* orthorhombic In2Sc2YN5 (space group Imm2): PBEsol formation energy -1.1 eV/atom
* monoclinic Zn4MgO5 (space group C2/m): PBEsol formation energy -1.6 eV/atom
* tetragonal NbScSr2O6 (space group P4/mmm): PBEsol formation energy -3.2 eV/atom
* hexagonal SnGe (space group P6_3/mmc): PBEsol (remark: doubtful: it includes the strain energy of another functional's geometry) formation energy 0.2 eV/atom
* SnZnS2 (space group P-6m2): PBEsol (remark: doubtful: it includes the strain energy of another functional's geometry) formation energy -0.4 eV/atom
* rhombohedral CuCdO2 (space group R3m): PBE formation energy -0.6 eV/atom
* trigonal PtSn3Se8 (space group P-3m1): PET-OMat-S (machine-learned potential) (remark: doubtful: it includes the strain energy of another functional's geometry) formation energy -0.3 eV/atom
* tetragonal CuNaBr2 (space group P4/mmm): PBE formation energy -0.8 eV/atom
* tetragonal NbRuPb2O6 (space group P4/mbm): LDA (remark: doubtful: it includes the strain energy of another functional's geometry) formation energy -1.9 eV/atom
* trigonal HgCd2S3 (space group P3m1): MACE-MPA-0 (machine-learned potential) formation energy -0.5 eV/atom
* HfVSi4 (space group Amm2): PBEsol formation energy -0.5 eV/atom
* monoclinic VZr6HfN8 (space group P2/m): PBEsol formation energy -1.8 eV/atom